DFT results

ordered Ge₀.₅Si₀.₅CrSe₃ (R3), 2D form, 1 layer; DFT-LDA; electron affinity 5.10 eV
MgZn4Te5 (R3m), (11-20) surface, 8.8 Å film; RPBE; electron affinity 3.09 eV
ordered HgS₀.₂Se₀.₄Te₀.₄(112̄0) surface (R3m), 6.6 Å film; DFT (PBE); electron affinity 4.16 eV
InAl2AsSb2 (P3m1), (11-20) surface, 8.7 Å film; r2SCAN meta-GGA; electron affinity 3.98 eV
ordered Ge₀.₅Si₀.₅C(112̄0) surface (R3m), 7.9 Å film, hydrogen-capped; HSE06@PBE; electron affinity 2.29 eV
WSSe, P_{S} defect in a sheet, 1 in 12; DFT (PBE) (remark: doubtful); electron affinity 4.89 eV
zinc-blende GaAs(110) surface (F4̄3m), 14.2 Å film; HSE06@PBE; electron affinity 3.95 eV [experimental value: electron affinity 4.07 eV (single crystal, (110) face, photoelectric threshold minus gap)]
α-quartz SiO₂(101̄0) surface (P3₁21), 15.9 Å film; DFT (PBEsol); electron affinity 4.98 eV [experimental value: SiO2 (amorphous): electron affinity 0.9 eV (300 K, approximate)]
TiZnO₂Cl₂ (Pmm2), 2D form, 2 layers; PBE+D3(BJ) (remark: doubtful); electron affinity 5.28 eV
wurtzite CdS(101̄0) surface, 3.6 Å film; HSE06@PBE; electron affinity 3.53 eV [experimental value: CdS (P63mc): electron affinity 4.5 eV]
zinc sulfide (ZnS), (101̄0)-oriented film, about 10 Å thick, with Te for the outermost S; DFT (PBEsol); electron affinity 3.53 eV
Al₃PAs₂(112̄0) surface (P3m1), 8.0 Å film; DFT (PBE); electron affinity 4.25 eV
Ga₂AlIn₃S₃Se₃, Te_{Se} defect in a sheet, 1 in 9; DFT (PBEsol) (remark: doubtful); electron affinity 4.29 eV
rock-salt KF(001) surface, 8.1 Å film; DFT (PBEsol); electron affinity 0.74 eV
rhombohedral In₂O₃(0001) surface, 7.3 Å film; DFT (PBEsol); electron affinity 5.09 eV [experimental value: In2O3 (Ia-3): electron affinity 4.5 eV]
CuPt-ordered InGaSb2 (R3m), (11-20) surface, 4.5 Å film; PBE+D4; electron affinity 3.70 eV
InGaZnO4 (R3m), (11-20) surface, 5.0 Å film; DFT (PBEsol); electron affinity 4.92 eV
Al₂AsBi(112̄0) surface (P3m1), 8.6 Å film; B3LYP; electron affinity 3.17 eV
AsP, neutral As_{P} defect (site 3 of 3) in a sheet, 36-atom cell; HSE06 hybrid DFT; electron affinity 3.70 eV
BAlN₂(112̄0) surface (P3m1), 8.6 Å film; MS2; electron affinity 2.27 eV
Ga₃P₂As(112̄0) surface (P3m1), 3.9 Å film; vdW-DF-cx; electron affinity 3.48 eV
rock-salt MgO(001) surface, 4.3 Å film; vdW-DF; electron affinity 1.73 eV [experimental value: MgO (Fm-3m): electron affinity 0.85 eV]
ordered Ga₀.₂Al₀.₈P(112̄0) surface (R3m), 3.9 Å film; DFT (PBE); electron affinity 3.75 eV
ordered WS₁.₅Te₀.₅ (Pmn2₁), 2D form, 2 layers; optB88-vdW (remark: doubtful); electron affinity 5.31 eV